With DFT (r2SCAN), we obtain for the Ir_Ti defect in Pb2ZrTiO6 (PZT 50/50) (R3m) (remark: the spin is unsure; this charge state isn't settled) a μ_Ir in the PAW sphere at defect charge state q = +4 of 0.73 Bohr magnetons.